Computed values

Crystal & Space group & Case & Theory & Mean Se 3d5/2 binding energy with a core hole [eV] & Range of the Se 3d5/2 binding energies over the sites [eV] \\
\hline
InGeHSe$_4$ & P2 & element: Se & r2SCAN, with a core hole & 53.83 & 2.34 \\
TiH2Se3 & P21 & element: Se & r2SCAN, with a core hole & 53.98 & 2.08 \\
In$_2$HSe$_3$I & Cm & element: Se & r2SCAN, with a core hole & 53.77 & 2.07 \\
ordered Zr$_{0.5}$Ti$_{0.5}$Se$_2$ & P2/m & - & r2SCAN, with a core hole & 53.15 & 0.03 \\